Q: What does transition-state theory on optB88-vdW//r2SCAN+rVV10 give for the reaction Hf(NMe2)4 → C8H23HfN4* + H* (by C-H scission; Hf(NMe2)4 = tetrakis(dimethylamido)hafnium) at a full inhibitor layer of 1,3-diisopropylimidazol-2-ylidene (bound by IiPr → IiPr*; 1.3 per nm²) on bare Cu(111) (1.48 nm² cell, gas at 10 Pa) (remark: not checked against measurements; assumes that the H is carried off; with estimated vibrations)?
A: The log10 of the net rate per site in s⁻¹, ignoring competing reactions (150 °C) is -11.3, the log10 of the net rate per site in s⁻¹, ignoring competing reactions (250 °C) is -10.2 and the log10 of the net rate per site in s⁻¹, ignoring competing reactions (350 °C) is -9.4.

Q: What does optB88-vdW//r2SCAN+rVV10 give for the reaction Cu(dmap)2 → Cu(dmap)* + dmap* (Cu(dmap)2 = bis(1-dimethylamino-2-propoxo)copper) on bare TiN(100) (1.78 nm² cell) (remark: r2SCAN+rVV10 missed its lab check on barriers; a higher saddle may lie on the way; a lower path may exist; a structure isn't fully relaxed; the adsorbed molecule has a nearly broken bond)?
A: The activation barrier (from the adsorbed state) is 0.69 eV.

Q: What does HSE06-D3(BJ)//r2SCAN+rVV10 give for the reaction Ru(C6H6)(chd·H)* + H2 → RuH(C6H6)* + chd·H2 on O-Ru(C6H6)(chd·H)*-modified a-HfO2 (6.7 OH per square nanometre), the chemisorbed product of O-H* + Ru(C6H6)(chd) → O-Ru(C6H6)(chd·H)* (surface cell area 1.19 nm²) (remark: not checked against measurements; one patch of a glass that a learned potential made)?
A: The reaction energy (from the separated reactants to the separated products, with the surface annealed) is -0.34 eV.

Q: What does r2SCAN+rVV10 give for the reaction Co(CO)3(NO) → Co(CO)2(NO)* + CO on a-SiO2 with an OH site density of 4.1 sites/nm² (surface cell area 1.45 nm²) (remark: one patch of a glass that a learned potential made; the slab has a lower form)?
A: The length of the new Co-O bond in the product is 2.15 Å.